When C5H9NO6S (P-1) is calculated with r2SCAN+rVV10, the E_form is -0.70 eV per atom.
When Mg5IrAu2 (Pbam) is calculated with r2SCAN, the E_form is -0.46 eV per atom.
We ran r2SCAN on MgIn5Sn (P4/mmm) and found that its E_form is 0.01 eV per atom.
We ran r2SCAN+U on NaCu3Ru4O12 (Im-3) and found that its E_form is -1.20 eV per atom.
We ran r2SCAN on Y4Ge7 (C222_1) and found that its E_form is -0.74 eV per atom.
We ran r2SCAN+rVV10 on Sr2CdBiAs (Cmc2_1) and found that its E_form is -1.01 eV per atom.
We ran r2SCAN on La2Ni4CuGe3 (P-4m2) and found that its E_form is -0.59 eV per atom.
We ran r2SCAN on Sr6Ca5Mg (Immm) and found that its E_form is 0.03 eV per atom.
We ran r2SCAN on Rb2Au2Sn (C2/c) and found that its E_form is -0.33 eV per atom.
We ran r2SCAN on Y4Pd3Pt (Pm) and found that its E_form is -1.04 eV per atom.
We ran r2SCAN on Er2Co3Ga9 (Cmcm) and found that its E_form is -0.46 eV per atom.
We ran r2SCAN on La12Cu5In (Immm) and found that its E_form is -0.15 eV per atom.